Computed values

B2CoFe in Pmn21 by PBEsol => density of states within about 0.2 eV of the Fermi level 0.615 states/eV per atom, spin polarisation near the Fermi level -66.60 %, largest spin moment on one atom 1.214 μB
(10-10)-oriented NiAs-type BiNi surface, 10.7 Å slab by PBE => density of states within about 0.2 eV of the Fermi level 0.678 states/eV per atom
CuO in P42/mmc, (101) surface, 7.6 Å film by r2SCAN => density of states within about 0.2 eV of the Fermi level 0.674 states/eV per atom
CHfN2Ti2 in I4/mmm by r2SCAN => density of states within about 0.2 eV of the Fermi level 0.355 states/eV per atom
ScTaMnCo in P4mm, (110) surface, 6.5 Å film by r2SCAN (remark: doubtful) => density of states within about 0.2 eV of the Fermi level 1.216 states/eV per atom
CeGeNi2Si in I4mm by PBE (remark: doubtful) => density of states within about 0.2 eV of the Fermi level 1.497 states/eV per atom
S4SnV in P2/m, atomically thin sheet, 2L by PBE+D3(BJ) => density of states within about 0.2 eV of the Fermi level 0.372 states/eV per atom, spin polarisation near the Fermi level 69.20 %, largest spin moment on one atom 0.816 μB
(11-20)-oriented N4NbTi3 surface in R-3m, 4.5 Å slab by WC => density of states within about 0.2 eV of the Fermi level 0.613 states/eV per atom
La2NiS4 in I4/mmm, (100) surface, 9.4 Å film by PW91 => density of states within about 0.2 eV of the Fermi level 0.469 states/eV per atom, largest spin moment on one atom 0.988 μB
TaSe2 in P63/mmc, sheet, 1 layer by r2SCAN => density of states within about 0.2 eV of the Fermi level 0.769 states/eV per atom
(11-20)-oriented CNbTa surface in P3m1, 7.8 Å slab by r2SCAN => density of states within about 0.2 eV of the Fermi level 0.569 states/eV per atom
AlSb in Cmcm by LDA => density of states within about 0.2 eV of the Fermi level 0.336 states/eV per atom, mean Fermi velocity 8.440 10⁵ m/s
GaInNSb in P3m1 by vdW-DF-C09 => density of states within about 0.2 eV of the Fermi level 0.207 states/eV per atom
AgInTe2 in R-3m by optB88-vdW => density of states within about 0.2 eV of the Fermi level 0.536 states/eV per atom, mean Fermi velocity 6.216 10⁵ m/s
(11-20)-oriented Cu5Zn2 surface in R-3m, 3.9 Å slab by PBEsol => density of states within about 0.2 eV of the Fermi level 0.328 states/eV per atom
(1 1 0)-oriented Ag2CoCu surface in P4mm, 7.7 Å slab by LDA => density of states within about 0.2 eV of the Fermi level 0.857 states/eV per atom, spin polarisation near the Fermi level -69.84 %, largest spin moment on one atom 1.643 μB